PBEsol+SOC predicts that SbRh3 (Pm-3m, No. 221) (under biaxial strain of +2.4% in the (001) plane) has a min. optical phonon freq. at Γ (imag. as negative) of 102.5 cm⁻¹.
r2SCAN meta-GGA gives AgZn2InO4 (I-42m) (-1% uniaxial strain along [110]) a min. optical phonon freq. at Γ (imag. as negative) of 49.23 cm⁻¹.
DFT (PBEsol) predicts that Zr2TaNbGe2 (Immm) (-3% biaxial strain in the (001) plane) has a min. optical phonon freq. at Γ (imag. as negative) of 123.0 cm⁻¹.
DFT (PBEsol) predicts that SnSi6C7 (I-4m2, No. 119) has a min. optical phonon freq. at Γ (imag. as negative) of 116.6 cm⁻¹.